First-principles data

| Compound | Space group | Case | Method | Remark | Result |
|---|---|---|---|---|---|
| TaMnO₂F₄ | P4/mmm, No. 123 | (1+1) SL | PBEsol | - | volume 14.7 Å3/atom |
| Hf2InN | R-3m | - | vdW-DF2 | - | density of states N(E) averaged over approximately EF ± 0.4 eV 0.370 states/eV per atom |
| NaScS2 | P3m1 | - | MACE-MPA-0 (machine-learned potential) | - | single-crystal elastic constant C44 17.30 GPa; Poisson's ratio νH in the Hill approximation 0.258; longitudinal wave speed cL in a polycrystal 5.628 km s⁻¹; speed of sound (shear waves, polycrystal) 3.215 km s⁻¹; θD from the mean sound velocity 387.7 K |
| Sc-Hf-Tl-In compound Sc₄Hf₂TlIn | P4/mmm, No. 123 | (3+3) SL | HSE06 | - | formation enthalpy -0.22 eV atom⁻¹ |
| Al₂Ga₂N₂PAs | Cm, No. 8 | (2+2) SL | MS1 | - | R(589 nm) 23.60 %; n(589 nm) 2.865; optical extinction coefficient at a wavelength of 589 nm 0.247; n(193 nm) 2.383; optical extinction coefficient at a wavelength of 193 nm 2.329 |
| LiTlCl₄ (lithium thallium chloride) | C2/m, No. 12 | - | LDA | - | Hill-averaged shear modulus GH 12.19 GPa; isotropic Young's modulus in the Voigt–Reuss–Hill (VRH) scheme 31.27 GPa; Poisson's ratio νH in the Hill approximation 0.282 |
| La₄Se₃S₃ | Pm, No. 6 | (1+1) SL | QSGW | - | median optical excitation energy 6.222 eV |
| CaMgSbH | P-6m2 | - | PBEsol | - | bulk modulus B 48 GPa |
| Ti2AgAu | P2/m | 2 + 2 superlattice | HSE06 | - | net magnetization 0.72 μ_B/atom |
| MgYCuAs₂ (magnesium yttrium copper arsenide) | P3m1, No. 156 | - | PBEsol | - | single-crystal elastic constant C44 38.36 GPa; maximum phonon frequency at Γ (simulation cell) 319.5 1/cm; Poisson's ratio νH in the Hill approximation 0.264; longitudinal wave speed cL in a polycrystal 4.966 km s⁻¹; speed of sound (shear waves, polycrystal) 2.814 km s⁻¹; θD from the mean sound velocity 342.7 K |
| Fe-Co-Pd-Ni compound Fe₂CoPdNi₄ | P4/mmm, No. 123 | (1+1) SL | HSE06 | doubtful: it includes the strain energy of another functional's geometry | formation enthalpy -0.22 eV atom⁻¹ |
| SrMgPd2Si2 | P-3m1 | - | SevenNet-0 (machine-learned potential) | - | volume 19.8 Å3/atom |